Simulation summary

intermetallic Ca2Au7Zn12 (P-3) | r2SCAN meta-GGA | electrons per atom (filled shells, Au 5d) 9.8 | band centre from the Fermi level (filled shells, Au 5d) -5.12 eV | electrons per atom (filled shells, Zn 3d) 10 | band centre from the Fermi level (filled shells, Zn 3d) -7.57 eV
intermetallic Ca4MgZnIn2 (R-3m) | r2SCAN meta-GGA | unscreened plasma energy of free electrons 4.11 eV | lowest plasmon 10.41 eV | plasmonic quality −ε1/ε2 at 633 nm 0.02 | sunlight absorbed by an opaque piece 37 % | daylight through a 10 nm film 26 % | width of hyperbolic range 0.00 eV
ZnCuSi2O6 (C2/c) | r2SCAN meta-GGA | energy of formation -2.25 eV/atom
V4FeRu (P4/mmm) | r2SCAN meta-GGA | log moment slope with log volume 4.21 | hydrostatic bulk modulus 181 GPa
intermetallic Zr4Sn (Imma) | r2SCAN meta-GGA | energy of formation -0.23 eV/atom
intermetallic Ca5CuGa4 (P4/mmm) | r2SCAN meta-GGA | mean Bader charge (Ca) 1.30 e | mean Bader charge (Cu) -1.28 e | mean Bader charge (Ga) -1.30 e
intermetallic Y2Pd2Au (P4/mbm) | r2SCAN meta-GGA | elastic constant (C11) 118 GPa | elastic constant (C12) 104 GPa | elastic constant (C13) 80.6 GPa | elastic constant (C33) 134 GPa | elastic constant (C44) 37.7 GPa | elastic constant (C66) 34.8 GPa
KLi2VS4 (Ama2) | r2SCAN with spin–orbit coupling | valence spin splitting 0.00 meV | conduction spin splitting 4 meV